Calculated properties

crystal & space group & system & functional & remark & E$_{form}$ [eV] \\
\hline
TiTaNbC3 & Imm2 & neutral Nb-on-Ti antisite, 30-atom cell, from the pure elements & DFT (r2SCAN) & doubtful: it includes the strain energy of another functional's geometry & 0.99 \\
tetragonal Al$_{4}$CuTi & #119 & neutral nitrogen in an interstitial position, 24-atom supercell, referenced to the pure elements & DFT (r2SCAN) & doubtful: it includes the strain energy of another functional's geometry & -0.45 \\
HfZr3O8 & Amm2 & neutral Hf-on-Zr antisite (site 1 of 2), 24-atom cell, from the pure elements & SevenNet-0 (machine-learned potential) & - & -0.60 \\
tetragonal ZrHfCN & #123 & neutral zirconium vacancy defect, 32-atom supercell, referenced to the pure elements & PET-MAD-S 1.6 (machine-learned potential) & - & 5.91 \\
rhombohedral InCdScO$_{4}$ & #160 & neutral cadmium vacancy defect, 28-atom supercell, referenced to the pure elements & vdW-DF-C09 & doubtful: it includes the strain energy of another functional's geometry & 5.69 \\
Ag6InSn & P4/mmm & neutral Ag vacancy (next to 8 Ag and 4 Sn), 32-atom cell, from the pure elements & DFT-PBEsol & doubtful & 0.57 \\
cubic AlSc$_{3}$N$_{4}$ & #215 & neutral argon in an interstitial position, 32-atom supercell, referenced to the pure elements & revTPSS & doubtful: it includes the strain energy of another functional's geometry & 5.41 \\
rhombohedral ZnMg$_{3}$O$_{4}$ & #166 & neutral antisite magnesium on the zinc sublattice, 32-atom supercell, referenced to the pure elements & DFT (LDA) & doubtful: it includes the strain energy of another functional's geometry & -2.82 \\